Simulation summary

1. AgCaF$_6$Sc (P4$_2$nm): r²SCAN (remark: signs depend on the cell's orientation) linear electrooptic coefficient r33 (ionic term) 0.30 pm/V, linear electrooptic coefficient r51 (ionic term) -0.45 pm/V, linear electrooptic coefficient r13 (ionic term) -0.35 pm/V
2. AgF$_6$Sn (P$\bar{1}$): r²SCAN mass-specific isochoric heat capacity at 298 K 0.497 J g⁻¹ K⁻¹
3. rhombohedral NaAsF6 (R-3), electrons: r²SCAN + SOC Seebeck coefficient at 900 K and a carrier concentration of 1e+18 cm⁻³ -632 uV/K, Seebeck coefficient at 900 K and a carrier concentration of 1e+19 cm⁻³ -434 uV/K, Seebeck coefficient at 900 K and a carrier concentration of 1e+20 cm⁻³ -242 uV/K, Seebeck coefficient at 900 K and a carrier concentration of 1e+21 cm⁻³ -85 uV/K
4. potassium metaantimonate (Fd$\bar{3}$m), T = 300 K: r²SCAN size of cubic forces relative to harmonic forces in per cent for classical thermal motion 15, percentage contribution of four-phonon processes to the scattering of heat-carrying phonons 16, off-diagonal contribution to lattice thermal conductivity in percent 13
5. gallium antimonate (Cmmm): r²SCAN ε$_s$ 12.1
6. CdGaPS (R3m): r²SCAN (remark: signs depend on the cell's orientation) electronic part of the linear electro-optic coefficient r$_{33}$ -3.06 pm/V, electronic part of the linear electro-optic coefficient r$_{22}$ 1.86 pm/V, electronic part of the linear electro-optic coefficient r$_{51}$ 1.16 pm/V, electronic part of the linear electro-optic coefficient r$_{13}$ 1.14 pm/V
7. ordered CdSn$_{0.5}$Si$_{0.5}$As$_2$ (I$\bar{4}$): r²SCAN+rVV10 single-axis rms displacement u$_{rms}$ (Cd, 0 K) 0.046 angstrom, single-axis rms displacement u$_{rms}$ (Sn, 0 K) 0.039 angstrom, single-axis rms displacement u$_{rms}$ (Si, 0 K) 0.050 angstrom, single-axis rms displacement u$_{rms}$ (As, 0 K) 0.043 angstrom
8. BaNdCuO₂(BO₃) (P4bm): r²SCAN single-axis rms displacement u$_{rms}$ (Ba, 0 K) 0.037 angstrom, single-axis rms displacement u$_{rms}$ (Nd, 0 K) 0.031 angstrom, single-axis rms displacement u$_{rms}$ (Cu, 0 K) 0.039 angstrom, single-axis rms displacement u$_{rms}$ (B, 0 K) 0.053 angstrom, single-axis rms displacement u$_{rms}$ (O, 0 K) 0.060 angstrom
9. SrY4Si3O13 (P63): HSE ε$_∞$ 3.26, real part of the refractive index 1.81, linear birefringence 0.015, optical reflectivity at photon energies below E$_g$ 0.082, electronic polarizability volume 26.9 Å³ per formula unit
10. Ba$_2$Gd$_2$O$_{13}$Si$_4$ (C2/c): r²SCAN and HSE06 ε$_∞$ 3.05, ionic permittivity 7.41, real part of the refractive index 1.75, linear birefringence 0.030, optical reflectivity at photon energies below E$_g$ 0.074, electronic polarizability volume 27.9 Å³ per formula unit
11. Al$_2$La$_3$O$_9$Sc (P$\bar{3}$m1): r²SCAN (remark: has imaginary modes) ε$_∞$ 4.70, real part of the refractive index 2.17, linear birefringence 0.004, optical reflectivity at photon energies below E$_g$ 0.136, electronic polarizability volume 22.9 Å³ per formula unit, max. polar LO freq. 798 cm⁻¹
12. CaAl2Ge2O8 (P-3): r²SCAN max. polar LO freq. 1152 cm⁻¹
13. Cu3Au-type Mn$_3$Rh: r²SCAN (remark: without LO-TO splitting) ω$_{max}$(Γ) 267 cm⁻¹
14. niobia (C2), hole carriers: HSE06 + SOC Seebeck coefficient at 300 K and a carrier concentration of 1e+18 cm⁻³ 556 uV/K, Seebeck coefficient at 300 K and a carrier concentration of 1e+19 cm⁻³ 359 uV/K, Seebeck coefficient at 300 K and a carrier concentration of 1e+20 cm⁻³ 174 uV/K, Seebeck coefficient at 300 K and a carrier concentration of 1e+21 cm⁻³ 54 uV/K
15. BiCa$_3$Sb (Pmmn): r²SCAN and r²SCAN+rVV10 (remark: has imaginary modes) ε$_∞$ 9.50, real part of the refractive index 3.08, linear birefringence 0.115, optical reflectivity at photon energies below E$_g$ 0.260, electronic polarizability volume 29.4 Å³ per formula unit, max. polar LO freq. 241 cm⁻¹
16. MoO$_{12}$Sc$_6$ (R$\bar{3}$), T = 600 K: r²SCAN median mean free path of heat carriers 15 nm, v$_{median}$ of heat-carrying phonons 4.1 km s⁻¹, median phonon lifetime (heat-carrying modes) 2.4 ps